compound, symmetry, system, theory, shortest B-C interatomic distance [Å], shortest B-Mo interatomic distance [Å], distance between the B atom and the closest Mo site of the perfect lattice [Å], B hop length [Å]
orthorhombic dimolybdenum carbide, #60, "migration of the B interstitial, at the highest saddle for diffusion in three dimensions, B next to 1 C and 2 Mo", r2SCAN, 1.58, 1.96, 1.53, 1.84